DFT results

structurally rearranged NH2- and NH-functionalized amorphous Si3N4 that has adsorbed 5.2 HF molecules per square nanometer, reaction HF(g) → HF(surface, split or whole), 1.16 nm² cell
functional: rev-vdW-DF2//r2SCAN+rVV10
remark: not checked against measurements; a rebuilt layer, which a real surface needn't reach; its edge-sharing tetrahedra may be unusually reactive; one patch of a glass that a learned potential made; the starting surface has a lower form
incremental reaction energy, averaged from 3.4 per nm² up to this coverage: -1.31 eV

anatase TiO2(001) following replacement of oxygen by chlorine on the bare surface, 7.0 O/nm² removed and 2 Cl added per O, reaction O(surface) + Cl2(g) → 2 Cl(surface) + 1/2 O2(g), 1.28 nm² cell
functional: r2SCAN+rVV10
remark: not checked against measurements; a rebuilt layer, which a real surface needn't reach; the starting surface has a lower form
average reaction energy from zero to this coverage: -0.37 eV

rhodium (100) surface, bare before adsorption, with 3.5 × 10¹⁴ I atoms/cm² adsorbed, reaction HI(g) → I(surface) + 1/2 H2(g), 1.15 nm² cell
functional: r2SCAN+rVV10
remark: this method missed its lab check; its electronic state is in doubt; r2SCAN+rVV10's magnetism here may be an artefact
average reaction energy from zero to this coverage: -2.96 eV

Br-exchanged Ge(100)-(2×1):H (one H per dimer atom) with 4.7 H per nm² converted to Br, reaction H(surface) + HBr(g) → Br(surface) + H2(g), 1.28 nm² cell
functional: (RPA+rSE)@PBEsol//r2SCAN+rVV10
remark: r2SCAN+rVV10 missed its lab check on metals
average reaction energy from zero to this coverage: -0.90 eV